Crystal; Case; Functional; Remark; Result
hydrogenated amorphous silicon carbonitride (SiCN:H) with 21% H (modelled as Si46N32C26H28); one Xe atom; transition-state theory on rev-vdW-DF2 on r2SCAN+rVV10 geometries; "not checked against measurements; the glass is a bond-switching model; uncertain by an order of magnitude or more; a real film may be far more permeable; in some cells counted from a lower form of the glass, or the gas only turns or shifts at the saddle"; "log10 of the permeability coefficient in mol/(m·s·Pa) at infinite dilution and 25 °C, median over 5 simulation cells -91.5; log10 of the permeability coefficient in mol/(m·s·Pa) at infinite dilution and 200 °C, median over 5 simulation cells -63.1; log10 of the permeability coefficient in mol/(m·s·Pa) at infinite dilution and 400 °C, median over 5 simulation cells -48.6"
a-SiO2 with OH:Si = 1:6 (Si36O75H6 cell); one CO2 molecule; transition-state theory on rev-vdW-DF2 on r2SCAN+rVV10 geometries; "not checked against measurements; the glass is a bond-switching model; uncertain by an order of magnitude or more; a real film may be far more permeable; in some cells a lower path may be missing"; "log10 of the permeability coefficient in mol/(m·s·Pa) at infinite dilution and 200 °C, median over 5 simulation cells -21.8; log10 of the permeability coefficient in mol/(m·s·Pa) at infinite dilution and 400 °C, median over 5 simulation cells -19.8"
amorphous ZrO2; one Ar atom, at one cell's bottleneck, in a ring of 5 Zr and 5 O atoms, centred 1.74 Å from the nearest atom of the undisturbed glass, closest contact Ar to O 2.36 Å; transition-state theory on r2SCAN+rVV10; "not checked against measurements; a learned potential made the glass; bonds of the glass change; a lower path may be missing; uncertain by an order of magnitude or more; a real film may be far more permeable"; "base-10 logarithm of the gas permeability of that cell in mol/(m·s·Pa) at 25 °C in the dilute limit -114.2; base-10 logarithm of the gas permeability of that cell in mol/(m·s·Pa) at 200 °C in the dilute limit -77.4; base-10 logarithm of the gas permeability of that cell in mol/(m·s·Pa) at 400 °C in the dilute limit -58.7"
glassy Si4O5N2; one Xe atom; transition-state theory on r2SCAN+rVV10; "not checked against measurements; a learned potential made the glass; uncertain by an order of magnitude or more; a real film may be far more permeable"; "log10 of the permeability coefficient in mol/(m·s·Pa) at infinite dilution and 25 °C, median over 5 simulation cells -92.1; log10 of the permeability coefficient in mol/(m·s·Pa) at infinite dilution and 200 °C, median over 5 simulation cells -63.4; log10 of the permeability coefficient in mol/(m·s·Pa) at infinite dilution and 400 °C, median over 5 simulation cells -48.8; log10 of the permeability coefficient in mol/(m·s·Pa) at infinite dilution and 900 °C, median over 5 simulation cells -34.1"
amorphous SiO2 (low density); one Ar atom; transition-state theory on PBE0-D3(BJ) on r2SCAN+rVV10 geometries; "not checked against measurements; the glass is a bond-switching model; uncertain by an order of magnitude or more; a real film may be far more permeable; in some cells the top is approximate, as no saddle converged"; "log10 of the permeability coefficient in mol/(m·s·Pa) at infinite dilution and 25 °C, median over 5 simulation cells -14.8; log10 of the permeability coefficient in mol/(m·s·Pa) at infinite dilution and 200 °C, median over 5 simulation cells -14.4; log10 of the permeability coefficient in mol/(m·s·Pa) at infinite dilution and 400 °C, median over 5 simulation cells -14.2; log10 of the permeability coefficient in mol/(m·s·Pa) at infinite dilution and 900 °C, median over 5 simulation cells -13.9"
PSG with a cation fraction P/(P + Si) of 1/9 (model Si32P4O74); one He atom, at the bottleneck of one simulation cell, within a ring of 9 Si, 1 P and 10 O, centered 2.21 Å from the nearest atom of the unperturbed glass, shortest contact He···O 2.41 Å; transition-state theory on r2SCAN+rVV10; "not checked against measurements; the glass is a bond-switching model; uncertain by an order of magnitude or more; a real film may be far more permeable"; "base-10 logarithm of the gas permeability of that cell in mol/(m·s·Pa) at 25 °C in the dilute limit -16.5; base-10 logarithm of the gas permeability of that cell in mol/(m·s·Pa) at 200 °C in the dilute limit -15.2; base-10 logarithm of the gas permeability of that cell in mol/(m·s·Pa) at 400 °C in the dilute limit -14.6; base-10 logarithm of the gas permeability of that cell in mol/(m·s·Pa) at 900 °C in the dilute limit -13.9"
a-SiN:H with 20 at.% H (Si44N62H26 model); one NH3 molecule; transition-state theory on r2SCAN+rVV10; "not checked against measurements; the glass is a bond-switching model; may hold only below about 10^0 Pa; for the intact gas, which may also react with the glass; uncertain by an order of magnitude or more; a real film may be far more permeable; in some cells a lower path may be missing"; log10 of the permeability coefficient in mol/(m·s·Pa) at infinite dilution and 25 °C, median over 5 simulation cells -47.4
porous organosilicate glass (SiCOH) with two methyl groups to three Si (modelled as Si27C18O45H54); one CH4 molecule, at one cell's bottleneck, centred 3.16 Å from the nearest atom of the undisturbed glass, closest contact H to H 2.90 Å; transition-state theory on r2SCAN+rVV10; "not checked against measurements; the glass is a bond-switching model; uncertain by an order of magnitude or more; a real film may be far more permeable"; "base-10 logarithm of the gas permeability of that cell in mol/(m·s·Pa) at 25 °C in the dilute limit -11.4; base-10 logarithm of the gas permeability of that cell in mol/(m·s·Pa) at 200 °C in the dilute limit -11.9; base-10 logarithm of the gas permeability of that cell in mol/(m·s·Pa) at 400 °C in the dilute limit -12.1"